Computed values

SnSiGe2O8 (C2/c) was studied in rigid-ion Morse (force field), where its mean atomic volume equals 9.7 Å^3/atom.
Pb$_{3}$SnRu$_{2}$O$_{9}$ (P4/mmm, no. 123) (-1% equibiaxial strain in (100)) was studied in DFT-PBEsol, where its mean atomic volume equals 12.5 Å^3/atom.
Within PBEsol+D3(BJ), BAlAsSb (Pmm2, no. 25) is found to have a mean atomic volume of 20.1 Å^3/atom.
Within GFN1-xTB (tight binding), Co$_{3}$PdSi$_{4}$ (R3, no. 146) is found to have a mean atomic volume of 12.3 Å^3/atom.